Calculated properties

Within r2SCAN, the (001) surface of Co5Au2Al6 (space group P4/mmm) is found to have a F adsorption energy (r2SCAN) of 0.44 eV.
Within r²SCAN, of the electrons alone, at long wavelengths, Nd3Si6N11 (space group P4bm) is found to have a real part of the refractive index of 2.251 and a birefringence Δn of 0.071.
Within r2SCAN, Zr₂HfCTe (space group Cmcm) is found to have a V/N of 18.7 Å3/atom.
Bi2(SO3)(SO4)2 (space group Cc) was studied in r2SCAN, where its V/N equals 14.9 Å3/atom.
γ-MnS (space group P63mc) was studied in r2SCAN, where its maximum local magnetic moment equals 4.14 μ_B, its saturation magnetization equals 0.00 T and its ferromagnetic stabilization energy relative to the lowest competing magnetic order equals -173 meV per magnetic atom. When MnS (P63mc) is measured, the ordered moment is 5 μB (wurtzite, for Mn).
Within r2SCAN, AlReSi (space group P4/nmm) is found to have a net magnetization of 0.00 μB per atom.
Within r2SCAN, Hf₁₅PdO₃₂ (space group P1) is found to have a net magnetization of 0.00 μB per atom.
A (0 0 1)-oriented surface of ThTl₂Te₃ (space group C2/m) was studied in r²SCAN+rVV10, where its valence band maximum below the vacuum level equals 4.40 eV.
MgSr₂O₂Br₂ (space group I4/mmm) was studied in r²SCAN+rVV10, where its V/N equals 19.5 Å3/atom.
B₁₃C₃N₁₂ (space group P3̄m1) was studied in HSE06, where its calculated E_g equals 1.60 eV.
Within G₀W₀@r²SCAN, CrC₁₆S₇F₄₈ (space group P1) is found to have a calculated E_g,dir − E_g (G0W0, no excitonic effects) of 0.00 eV.
A (0 0 1)-oriented surface of GaCoTh (space group P4/nmm) was studied in r2SCAN, where its work function Φ equals 2.52 eV.